{"compound": "unsupported 8-cation-layer (101) slab cleaved from ferroelectric o-ZrO2 (Pca21)", "system": "polar axis c, with 1 × (OH⁻ added on the positive face and H⁺ added on the negative face) per 37 Å² cell", "method": "r²SCAN+rVV10", "remark": "not checked against measurements", "average bond length d_avg in cation layer 1 counted from the face on the positive side of the polarization [angstrom]": 2.085, "average bond length d_avg in cation layer 2 counted from the face on the positive side of the polarization [angstrom]": 2.175, "average bond length d_avg in cation layer 3 counted from the face on the positive side of the polarization [angstrom]": 2.160, "average bond length d_avg in cation layer 4 counted from the face on the positive side of the polarization [angstrom]": 2.150, "average bond length d_avg in cation layer 5 counted from the face on the positive side of the polarization [angstrom]": 2.150, "average bond length d_avg in cation layer 6 counted from the face on the positive side of the polarization [angstrom]": 2.148}